gaseous TeS2, name: tellurium disulfide / B2GP-PLYP-D3(BJ)//ωB97X-D3(BJ) (remark: not checked against measurements; spin-contaminated) / vertical ionization potential 9.58 eV
gaseous SiH3SiH, name: silylsilylene / r2SCAN-D4//ωB97X-D3(BJ) (remark: this method's mean absolute error is over its lab check's limit) / vertical ionization potential 8.64 eV